Simulation summary

| Formula | Space group | Functional | Remark | Result |
|---|---|---|---|---|
| Y$_{2}$S$_{3}$ (diyttrium trisulfide) | P$\bar{3}$m1 | r2SCAN meta-GGA | without LO-TO splitting | ω$_{max}$(Γ) 309 cm^-1 |
| Cd$_{2}$ZnTe$_{3}$ | Cmc2$_{1}$ | GGA-PBEsol | - | incompressibility 44 GPa |